Computed values

Calculations on K4AgCu3F12 (Im-3m, No. 229) with DFT (r2SCAN) yield a separation of the two highest valence bands in the VBM spin channel of 0.00 eV.
With r2SCAN+U+rVV10, we obtain for NaFeCl5 (C2/c, No. 15) a separation of the two highest valence bands in the VBM spin channel of 0.00 eV.
With DFT (r2SCAN), we obtain for Na5NpS5 (C2/m, No. 12) a separation of the two highest valence bands in the VBM spin channel of 0.21 eV.
Calculations on BaFe2Se3 (Pm, No. 6) with r2SCAN+rVV10 yield a separation of the two highest valence bands in the VBM spin channel of 0.10 eV.
Calculations on Na2Mn2OSe2 (I4/mmm, No. 139) with DFT (r2SCAN) yield a separation of the two highest valence bands in the VBM spin channel of 0.83 eV.
Calculations on UHBr2 (R3m, No. 160) with r2SCAN+rVV10 yield a separation of the two highest valence bands in the VBM spin channel of 0.00 eV.
Calculations on CsYCoSe3 (Cmcm, No. 63) with r2SCAN+rVV10 yield a separation of the two highest valence bands in the VBM spin channel of 0.09 eV.
Calculations on NiTcO5 (C2/c, No. 15) with r2SCAN+U yield a separation of the two highest valence bands in the VBM spin channel of 0.13 eV.
Calculations on CsGdZnTeSe2 (Cmcm) with r2SCAN+rVV10 yield a separation of the two highest valence bands in the VBM spin channel of 0.07 eV.
With r2SCAN+U, we obtain for MgCrO(PO4) (C2/c, No. 15) a separation of the two highest valence bands in the VBM spin channel of 0.00 eV.
Calculations on Li4ZnNpO6 (C2, No. 5) with DFT (r2SCAN) yield a separation of the two highest valence bands in the VBM spin channel of 0.47 eV and an energy distance to the opposite-spin VBM of 0.41 eV.
Calculations on UNb2O6 (C2/m) with r2SCAN+U yield a separation of the two highest valence bands in the VBM spin channel of 0.02 eV.
With DFT (r2SCAN), we obtain for In7IrVO8 (F-43m) a separation of the two highest valence bands in the VBM spin channel of 1.11 eV.
With DFT (r2SCAN), we obtain for Ca5UN4 (C2/m, No. 12) a separation of the two highest valence bands in the VBM spin channel of 0.03 eV.
With r2SCAN+U+rVV10, we obtain for PdCrBr6 (C2/m, No. 12) a separation of the two highest valence bands in the VBM spin channel of 0.00 eV.
With r2SCAN+U, we obtain for MnBO3 (P21/m, No. 11) a separation of the two highest valence bands in the VBM spin channel of 0.00 eV.
Calculations on Ba2MnZrS5 (Cmc21) with r2SCAN+rVV10 yield a separation of the two highest valence bands in the VBM spin channel of 0.00 eV.
Calculations on Ba6As2SeS (P21/c, No. 14) with r2SCAN+rVV10 yield a separation of the two highest valence bands in the VBM spin channel of 0.03 eV.
With DFT (r2SCAN), we obtain for Zn2MnSe3 (Cc, No. 9) a separation of the two highest valence bands in the VBM spin channel of 0.01 eV.
With r2SCAN+U, we obtain for HgNiO2 (R-3m) a separation of the two highest valence bands in the VBM spin channel of 0.03 eV.
Calculations on TlCrWO6 (P312, No. 149) with r2SCAN+U yield a separation of the two highest valence bands in the VBM spin channel of 0.03 eV.
Calculations on K4CuMg3F12 (Im-3m) with DFT (r2SCAN) yield a separation of the two highest valence bands in the VBM spin channel of 0.88 eV and an energy distance to the opposite-spin VBM of 0.73 eV.
With DFT (r2SCAN), we obtain for Mg2CoCr3S8 (R-3m, No. 166) a separation of the two highest valence bands in the VBM spin channel of 0.00 eV.
With r2SCAN+U, we obtain for Na2NiAlF7 (Imma, No. 74) a separation of the two highest valence bands in the VBM spin channel of 0.16 eV.